Q: What does r2SCAN give for Rh$_{5}$Pt$_{2}$ in I4/mmm?
A: The first-neighbor distance r(Rh–Rh) is 2.66 angstrom and the first-neighbor distance r(Pt–Pt) is 2.71 angstrom.

Q: What does r2SCAN give for CdSiN2 in Pna21?
A: The Cd 4d orbital occupancy per atom is 10, the occupied Cd 4d band center relative to the valence band maximum is -7.55 eV, the Si 3p orbital occupancy per atom is 1.2, the occupied Si 3p band center relative to the valence band maximum is -5.00 eV, the N 2p orbital occupancy per atom is 4.6 and the occupied N 2p band center relative to the valence band maximum is -3.15 eV.

Q: What does r2SCAN+rVV10 give for Rb3LaBi2S6 in C2/m?
A: The occupied Bi 6s band center relative to the valence band maximum is -9.43 eV, the Bi 6p orbital occupancy per atom is 2.1, the S 3p orbital occupancy per atom is 4.9 and the occupied S 3p band center relative to the valence band maximum is -1.48 eV.

Task: estimate the r2SCAN result for SrZn2In2 in I4/mmm.
Answer: Zn 3d orbital occupancy per atom 10, barycentre of the filled part of the Zn 3d band referenced to the Fermi energy -7.45 eV, In 5s orbital occupancy per atom 1.5, barycentre of the filled part of the In 5s band referenced to the Fermi energy -5.71 eV, In 5p orbital occupancy per atom 3.1 and barycentre of the filled part of the In 5p band referenced to the Fermi energy -2.27 eV

Task: estimate the r2SCAN result for BaGa$_{2}$Si$_{2}$O$_{8}$ in C2/c.
Answer: average partial charge on barium by Bader partitioning 1.70 e, average partial charge on gallium by Bader partitioning 2.01 e, average partial charge on silicon by Bader partitioning 3.32 e and average partial charge on oxygen by Bader partitioning -1.55 e

Q: What does r2SCAN+rVV10 give for C$_{20}$H$_{24}$F$_{6}$N$_{6}$O$_{2}$Si in P$\bar{1}$?
A: The elastic stiffness constant C$_{44}$ is 9.2 GPa, the elastic stiffness constant C$_{55}$ is 4.3 GPa, the elastic stiffness constant C$_{66}$ is 3.5 GPa, the elastic stiffness constant C$_{14}$ is -0.1 GPa, the elastic stiffness constant C$_{15}$ is -0.6 GPa and the elastic stiffness constant C$_{16}$ is 0.3 GPa.

Q: What does r2SCAN+rVV10 give for K$_{3}$Np$_{2}$PuSe$_{6}$ in C2/m?
A: The K 3p orbital occupancy per atom is 6.0, the occupied K 3p band center relative to the valence band maximum is -14.30 eV, the Np 6d orbital occupancy per atom is 1.9, the Np 5f orbital occupancy per atom is 4.2, the occupied Np 5f band center relative to the valence band maximum is -0.53 eV and the Pu 6d orbital occupancy per atom is 2.0.

Task: estimate the r2SCAN result for NiPd$_{4}$Al$_{5}$ in P4/mmm.
Answer: Ni–Al nearest-neighbor distance 2.52 angstrom and Pd–Al nearest-neighbor distance 2.63 angstrom